DFT results

formula & symmetry & case & method & remark & result \\
\hline
W4Se7Te & P3m1, #156 & +2% biaxial strain in the (0001) plane & GFN1-xTB (tight binding) & - & volume 19.5 Å³/atom \\
In4GaSb5 & Cm & - & PBE & - & volume 35.2 Å³/atom \\
Nb4HfN5 & I4/m, #87 & +1.5% shear strain between [001] and [100] & PBE & - & density of states within about 0.2 eV of the Fermi level 0.319 states/eV per atom; energy relative to the unstrained cell 0.722 meV/atom; shear stress 1.416 GPa \\
SnPbCl6 & Pmma, #51 & - & r²SCAN & doubtful & density of states within about 0.4 eV of the Fermi level 0.584 states/eV per atom \\
weberite-type TaY3O7 & C2221, #20 & +2% uniaxial strain along [010] & optB88-vdW & - & hole mass (harmonic mean over directions) 1.829 m_e \\
HfZrO4 & P-4m2 & +1.2% biaxial strain in the (001) plane & PBEsol & - & theoretical band gap 3.97 eV \\
CrI2 & P21 & +1.5% biaxial strain in the (010) plane & r2SCAN+D3(BJ) & - & electron effective mass 1.24 m_e \\
AlGaCu2O4 & P-3m1, #164 & -0.5% uniaxial strain along [11-20] & PBEsol & - & lattice constant a 2.911 Å; lattice constant c 11.38 Å; density 5.743 g/cm³; mean distance to the nearest neighbour 1.874 Å; shortest distance from O to its first shell of neighbours 1.848 Å; longest distance from O to its first shell of neighbours 1.976 Å \\